Computed values

Q: What does PBE+D3 give for a (10-10)-cut slab of ZnTe (zinc telluride) (slab thickness of about 11 Å)?
A: The CBM depth below vacuum is 3.64 eV.

Q: What does PBE give for the (10-10) face of wurtzite aluminum monophosphide [P6_3mc, hexagonal] (film thickness 16.8 Å)?
A: The CBM depth below vacuum is 3.86 eV.

Task: estimate the PBE result for the (11-20) face of As2CaZn2 [P-3m1, trigonal] (film thickness 6.3 Å).
Answer: CBM depth below vacuum 3.62 eV

Task: estimate the PBEsol result for the (001) surface of Pb2SeTe [P-1] (7.3 Å film).
Answer: CBM depth below vacuum 3.88 eV

Task: estimate the optB88-vdW result for the (11-20) face of Ge2SiSn [P3m1, trigonal] (H-terminated 6.1 Å slab).
Answer: CBM depth below vacuum 3.22 eV

Q: What does PBE give for a (100)-cut slab of ZrO2 (zirconium(IV) oxide) (slab thickness of about 10 Å)?
A: The CBM depth below vacuum is 3.69 eV.

Q: What does PBE+U give for the (001) surface of ZrTiO4 [P2/c] (7.6 Å film)?
A: The CBM depth below vacuum is 3.38 eV.

Q: What does r2SCAN give for the (111) face of cuprite red copper oxide (film thickness 9.7 Å)?
A: The CBM depth below vacuum is 4.15 eV.
Measurements on Cu2O (Pn-3m) find an electron affinity of 3.1 eV (approximate value).

Task: estimate the HSEsol result for the (11-20) face of 2H-copper(I) gallium oxide (film thickness 4.5 Å).
Answer: CBM depth below vacuum 3.64 eV

Task: estimate the PBE+D3(BJ) result for the (110) face of cubic gallium monoarsenide (film thickness 10.0 Å).
Answer: CBM depth below vacuum 4.15 eV
Measurements on it find an electron affinity of 4.07 eV (single crystal, (110) face, photoelectric threshold minus gap).

Task: estimate the HSE06 result for the (110) face of anatase titanium(IV) oxide [I4_1/amd, tetragonal] (film thickness 6.7 Å).
Answer: CBM depth below vacuum 3.85 eV
As measured, TiO2 (anatase, I41/amd) has an electron affinity of 3.9 eV.

Task: estimate the PBE+D3(BJ) result for a free-standing 2D crystal of BiS3Sb [R3m, rhombohedral] (3 monolayers) (remark: doubtful).
Answer: CBM depth below vacuum 5.31 eV